Simulation summary

Q: What does PBE+D3(BJ) give for NbWS4 (P-6m2)?
A: The a is 3.226 Å and the lattice constant c is 12.00 Å.